{"compound": "Y2S3O12", "space_group": "R-3c", "method": "DFT-r2SCAN", "net magnetic moment μ [μB per atom]": 0.00}
{"compound": "melilite-type CoCa2Si2O7", "method": "r²SCAN+U", "computed bandgap energy [eV]": 3.67}
{"compound": "hexagonal close-packed Zn", "system": "no spin", "method": "DFT-r2SCAN", "mass per unit volume [g/cc]": 7.57, "E_coh per atom [eV per atom]": 1.47, "total DOS at the Fermi energy [per eV per atom]": 0.183, "experiment": "Zn (P63/mmc): cohesive energy = 130.4 kJ/mol; Zn (hcp, P63/mmc): density = 7.14 g/cm³ (293 K)"}
{"compound": "CoCu2Sr2O2S2", "space_group": "I4/mmm", "method": "DFT-r2SCAN", "bulk elastic modulus [GPa]": 90}
{"compound": "Hf3Ba4O10", "space_group": "I4/mmm", "method": "r²SCAN+rVV10", "G-modulus [GPa]": 83, "E [GPa]": 211}
{"compound": "ordered PbHf0.5Ti0.5O3", "space_group": "I4mm", "method": "DFT-HSE06", "computed lowest direct bandgap [eV]": 3.87}
{"compound": "AlB2-type MnB2", "system": "(10-11)-oriented surface", "method": "RPBE", "DFT-RPBE adsorption energy E_ads of H [eV]": -0.27}
{"compound": "NdNaO2", "space_group": "I4_1/amd", "method": "DFT-r2SCAN", "G-modulus [GPa]": 46, "E [GPa]": 118}